First-principles data

GGA-PBE predicts that the lead magnesium selenide PbMgSe2 (P3m1) has a formation energy of -0.79 eV/atom.